Simulation summary

RuB (space group I41md) by LDA -> basal-plane resistivity scaling figure of merit (ρ0λ) 9.198 10⁻¹⁶ Ω m², bulk resistivity × MFP, c direction 9.895 10⁻¹⁶ Ω m²